Simulation summary

r²SCAN+rVV10 predicts that KMg2InP (P4/nmm) has a density of 3.28 g/cm³, an energy above competing phases of 87 meV/atom, a cohesive energy of 2.62 eV/atom and a states at Fermi level of 0.23 per eV per atom.
PBEsol gives SrPd3Be2 (P6/mmm, No. 191) a resistivity at 300 K of a square wire 8 nm wide of 7.9 μΩ cm.
an optimally tuned hybrid (PBE-based, with a spin-orbit correction) predicts that CdZnGe2O6 (R3, No. 146) has a calculated excess of the least direct gap over the band gap, by the optimally tuned hybrid of 0.11 eV.
PBEsol gives AlB2-type HfB2 (P6/mmm) a phonon-limited resistivity at 300 K along the best direction of 4.50 μΩ cm, a ratio of the highest to the lowest resistivity by direction of 1.25 and a resistivity at 300 K of a square wire 8 nm wide of 27.1 μΩ cm.